DFT results

Calculations on the etch step (*NH)(*O)2SiF + HCl(g) → (*O)2SiClF···*NH2 (HCl adding across the Si-N back bond; NH in place of one of the site's O neighbours) on α-cristobalite SiO₂(101) with 4.9 ≡Si-OH per nm² (one OH per surface Si bearing it) (surface unit cell of 1.63 nm²) with r²SCAN+rVV10 yield a Bader atomic charge of the reacting silicon atom in the transition-state structure of 3.31 e, a Bader atomic charge of the reacting nitrogen atom in the transition-state structure of -1.74 e, a Bader atomic charge of the reacting chlorine atom in the transition-state structure of -0.76 e and a Bader atomic charge of the reacting hydrogen atom in the transition-state structure of 0.49 e.